First-principles data

compound	symmetry	system	functional	remark	result
KBaTa2O6	Fm-3m, No. 225	-	PBEsol	-	density of states within about 0.2 eV of the Fermi energy 0.162 states/eV per atom; modulus of rigidity (Hill average) 115.2 GPa; polycrystalline Young's modulus (Hill) 290.1 GPa; second-order elastic constant C11 412.4 GPa; second-order elastic constant C12 94.83 GPa; second-order elastic constant C44 92.73 GPa
CsMg4PAs2	P4/mmm, No. 123	-	HISS	-	softest optical mode frequency at q = 0 (negative if unstable) 38.55 cm-1
ordered In0.4Ga0.6P0.4As0.6	Imm2, No. 44	+1% (001) biaxial strain	optB88-vdW	-	strain energy E_s 1.411 meV atom⁻¹; average in-plane stress (tensile positive) 0.869 GPa
InAl2NAs2	Cm	-	PET-OMat-S (machine-learned potential)	without LO-TO splitting	top zone-centre optical mode 619 cm-1